Computed values

Cr₂CsF₆ (space group C2/m); r²SCAN+U; calculated E_g (direct): 0.63 eV
YRb₂CsBr₆ (space group C2/c); DFT-HSE06; calculated E_g (direct): 5.59 eV
OsRuTiSi (space group F4̄3m); DFT-HSE06; calculated E_g (direct): 1.58 eV
Cd₃LiKS₄ (space group R3m); HSEsol; calculated E_g (direct): 2.44 eV; ρ: 4.01 g/cm3; formation energy ΔE_cp relative to the most competing phases: 10 meV/atom
LaO(OH) (lanthanum hydroxide oxide) (space group P6₃mc); r²SCAN+D4; calculated E_g (direct): 4.36 eV
Ta₂YLuO₈ (space group C2); DFT-HSE06; calculated E_g (direct): 5.86 eV
Mg₅Ir₂O₁₁B₂ (space group C2/m); DFT-HSE06; calculated E_g (direct): 2.34 eV
LiBeF₃ (lithium trifluoroberyllate) (space group Pbca); r²SCAN0; calculated E_g (direct): 12.16 eV; ρ: 2.66 g/cm3; formation energy ΔE_cp relative to the most competing phases: -1 meV/atom
AuLi₂Cl₃ (space group P2/c); r²SCANh; calculated E_g (direct): 3.72 eV; calculated band gap including spin-orbit coupling: 3.39 eV; ρ: 4.50 g/cm3; formation energy ΔE_cp relative to the most competing phases: 17 meV/atom
InMgPTe (space group I2₁2₁2₁); HSEsol; calculated E_g (direct): 1.70 eV; ρ: 4.30 g/cm3; formation energy ΔE_cp relative to the most competing phases: 84 meV/atom
NbAgF₆ (space group R3̄); r²SCAN+U; calculated E_g (direct): 3.08 eV
TlOF (space group Pnma); DFT-r2SCAN; calculated E_g (direct): 1.11 eV